Simulation summary

At the GGA-PBEsol level, monoclinic K4CuAgSbBi (Cm) (uniaxial ε_[001] = +1.5%, ε_⊥ = 0) shows a mean electron effective mass of 0.24 m_e.